Q: What does HSE06 give for ordered CeZnAl2Si0.5Ge0.5 [Amm2, No. 38]?
A: The density of states within about 0.2 eV of the Fermi energy is 0.446 states/eV per atom, the spin polarisation of the electronic states near the Fermi level is 5.59 % and the maximum local spin moment is 0.978 μ_B.

Q: What does HSE12s give for Nb2Ta4W3 [P-3m1, No. 164] (on the lattice of Nb2W3Mo4)?
A: The density of states within about 0.2 eV of the Fermi energy is 0.748 states/eV per atom.